First-principles data

Formula; Space group; System; Theory; Result
CdBiS2Cl; C2/m; -; DFT-HSE06; "lattice parameter along the a axis 12.96 Å; unit-cell parameter b 3.978 Å; unit cell dimension c 9.527 Å; ρ 5.694 g cm⁻³; mean nearest-neighbour distance 2.618 Å; angle between the a and c axes of the conventional cell 90.13 deg"
alpha-quartz SiO2; P3221; Cd substituting for Si, 1 in 18; MACE-MPA-0 (machine-learned potential); substitution energy E_sub 9.62 eV
pyrite-type GeN2; -; -; DFT-PBEsol; "computed widest gap in the density of states around E_F 2.364 eV; computed ε(lowest unoccupied) − ε(highest occupied) 2.364 eV"
CaCo2SiGe; I4mm; In_Ge center, 11.1% In; r2SCAN+rVV10; D(E) averaged from about 0.4 eV below to about 0.4 eV above E_F 0.445 states/eV per atom